| Formula | System | Theory | Remark | Result |
|---|---|---|---|---|
| amorphous silicon oxyfluoride (SiOF) whose F atomic fraction is 7% (represented by Si₃₆F₈O₆₈) | reaction Si-F + H2S → Si-SH + HF of one molecule with one Si-F bond, at one 1.58 Å bond picked as typical, with the attacked Si bonded to F at 1.58, O at 1.60, O at 1.60 and O at 1.62 Å, and the leaving F to 1 Si, at the transition state | r2SCAN+rVV10 | the glass is a bond-switching model | imaginary wavenumber with the rest of the glass held still 555 cm-1; distance from the attacked Si to the leaving F 1.99 Å; distance from the attacked Si to the molecule's S 2.32 Å; distance from the molecule's S to the transferred H 1.58 Å; distance from the leaving F to the transferred H 1.19 Å |
| amorphous Si4O5N2 | reaction Si-O + HCl → Si-Cl + H-O of one molecule with one Si-O bond, at one 1.62 Å bond picked as typical, with the attacked Si bonded to 3 O and 1 N, and the leaving O to 2 Si at an angle of 124° to the bond, at the transition state | r2SCAN+rVV10 | a learned potential made the glass; the attacked bond doesn't fully break | imaginary wavenumber with the rest of the glass held still 249 cm-1; distance from the attacked Si to the leaving O 1.85 Å; distance from the attacked Si to the molecule's Cl 2.21 Å; distance from the molecule's Cl to the transferred H 2.99 Å; distance from the leaving O to the transferred H 0.97 Å |
| a-C:H (36 at.% H, C₉₆H₅₄) | reaction C=C + HCl → C(Cl)-CH of one molecule with one C=C bond, at one 1.32 Å bond picked as typical, with the attacked C bonded to 3 C, and the double bond's other C to 3 C at angles of 116° and 126° to the bond, at the transition state | r2SCAN+rVV10 | the glass is a bond-switching model | imaginary wavenumber with the rest of the glass held still 101 cm-1; distance from the attacked C to the double bond's other C 1.49 Å; distance from the attacked C to the molecule's Cl 2.26 Å; distance from the molecule's Cl to the transferred H 2.09 Å; distance from the double bond's other C to the transferred H 1.08 Å |
| GeSe (amorphous) | reaction Ge-Se + HCl → Ge-Cl + H-Se of one molecule with one Ge-Se bond, transition state of the reaction at one 2.55 Å bond chosen for a low-energy saddle point, where the Ge under attack has 2 Se neighbours and the leaving Se has 2 Ge, its other bond lying at 107° to this one | r2SCAN+rVV10 | a learned potential made the glass; the attacked bond doesn't fully break | imaginary wavenumber with the rest of the glass held still 150 cm-1; distance from the attacked Ge to the leaving Se 2.77 Å; distance from the attacked Ge to the molecule's Cl 2.70 Å; distance from the molecule's Cl to the transferred H 1.63 Å; distance from the leaving Se to the transferred H 1.66 Å |
| Ga₂O₃ (amorphous) | reaction Ga-O + NH3 → Ga-NH2 + H-O of one molecule with one Ga-O bond, transition state of the reaction at one 1.78 Å bond chosen for a low-energy saddle point, where the Ga under attack has 4 O neighbours and the leaving O has 2 Ga, its other bond lying at 140° to this one | r2SCAN+rVV10 | a learned potential made the glass; other bonds change too; the attacked bond doesn't fully break | imaginary wavenumber with the rest of the glass held still 779 cm-1; distance from the attacked Ga to the leaving O 1.89 Å; distance from the attacked Ga to the molecule's N 2.24 Å; distance from the molecule's N to the transferred H 1.22 Å; distance from the leaving O to the transferred H 1.26 Å |
| BPSG (Si₂₈B₆P₄O₇₅ model, Si:B:P = 14:3:2) | reaction B-O + HBr → B-Br + H-O of one molecule with one B-O bond, one 1.37 Å bond selected for a low-lying TS, attacked B [3 O], leaving O [1 B, 1 Si], angle 118° to the bond, at the saddle point | r2SCAN+rVV10 | the glass is a bond-switching model; the attacked bond doesn't fully break | imaginary wavenumber with the rest of the glass held still 304 cm-1; distance from the attacked B to the leaving O 1.52 Å; distance from the attacked B to the molecule's Br 2.50 Å; distance from the molecule's Br to the transferred H 1.95 Å; distance from the leaving O to the transferred H 1.06 Å |
| H-containing amorphous SiOCN (11 at.% H, simulated as Si₄₀O₄₀N₁₈C₁₀H₁₄) | reaction Si-O + HBr → Si-Br + H-O of one molecule with one Si-O bond, transition state for one representative 1.62 Å bond, attacked Si coordinated to 3 O and 1 N, leaving O coordinated to 2 Si at 120° to that bond | r2SCAN+rVV10 | the glass is a bond-switching model; the highest of 2 saddles; the attacked bond doesn't fully break; the search may have missed a lower form | imaginary wavenumber with the rest of the glass held still 970 cm-1; distance from the attacked Si to the leaving O 1.77 Å; distance from the attacked Si to the molecule's Br 2.31 Å; distance from the molecule's Br to the transferred H 3.27 Å; distance from the leaving O to the transferred H 1.20 Å |
| amorphous TeO2 | reaction Te-O + H2O → Te-OH + H-O of one molecule with one Te-O bond, at one 2.13 Å bond picked as typical, with the attacked Te bonded to 4 O, and the leaving O to 2 Te at an angle of 132° to the bond, at the transition state | r2SCAN+rVV10 | a learned potential made the glass | imaginary wavenumber with the rest of the glass held still 520 cm-1; distance from the attacked Te to the leaving O 2.75 Å; distance from the attacked Te to the molecule's O 2.11 Å; distance from the molecule's O to the transferred H 1.24 Å; distance from the leaving O to the transferred H 1.19 Å |
| La₂Si₂O₇ (amorphous) | reaction La-O + H2 → La-H + H-O of one molecule with one La-O bond, barrier top at a typical 2.64 Å bond, attacked La 8-fold coordinated by O, leaving O bound to 1 Si and 3 La at 94°, 98° and 113° to the bond | r2SCAN+rVV10 | a learned potential made the glass; other bonds change too; the attacked bond doesn't fully break | imaginary wavenumber with the rest of the glass held still 172 cm-1; distance from the attacked La to the leaving O 2.75 Å; distance from the attacked La to the molecule's attacking H 2.37 Å; distance from the molecule's attacking H to the transferred H 2.06 Å; distance from the leaving O to the transferred H 0.98 Å |
| hybrid organosilica glass (SiCOH) with CH₂ substituted for one in four bridging oxygens (simulation cell Si₃₂C₁₆O₄₈H₃₂) | reaction Si-C + CH3OH → Si-OCH3 + H-C of one molecule with one Si-C bond, at the transition state for a single 1.86 Å bond selected for its low TS energy, attacked Si coordinated by 3 O and 1 C, leaving C by 2 H and 2 Si at 110°, 110° and 112° to that bond | r2SCAN+rVV10 | the glass is a bond-switching model | imaginary wavenumber with the rest of the glass held still 1076 cm-1; distance from the attacked Si to the leaving C 2.32 Å; distance from the attacked Si to the molecule's O 1.76 Å; distance from the molecule's O to the transferred H 1.14 Å; distance from the leaving C to the transferred H 1.44 Å |
| Na₂Si₂O₅ (amorphous) | reaction Na-O + H2 → Na-H + H-O of one molecule with one Na-O bond, barrier top at a typical 2.23 Å bond, attacked Na 5-fold coordinated by O, leaving O bound to 1 Si and 3 Na at 97°, 97° and 134° to the bond | r2SCAN+rVV10 | a learned potential made the glass; other bonds change too; the attacked bond doesn't fully break | imaginary wavenumber with the rest of the glass held still 251 cm-1; distance from the attacked Na to the leaving O 2.83 Å; distance from the attacked Na to the molecule's attacking H 2.10 Å; distance from the molecule's attacking H to the transferred H 2.48 Å; distance from the leaving O to the transferred H 0.97 Å |
| amorphous silicon oxycarbide with 9% C and no H (modelled as Si42C10O64) | reaction Si-C + HBr → Si-Br + H-C of one molecule with one Si-C bond, at one 1.89 Å bond picked as typical, with the attacked Si bonded to 2 O and 2 C, and the leaving C to 4 Si at angles of 82°, 112° and 120° to the bond, at the transition state | r2SCAN+rVV10 | the glass is a bond-switching model | imaginary wavenumber with the rest of the glass held still 987 cm-1; distance from the attacked Si to the leaving C 2.11 Å; distance from the attacked Si to the molecule's Br 2.92 Å; distance from the molecule's Br to the transferred H 1.97 Å; distance from the leaving C to the transferred H 1.40 Å |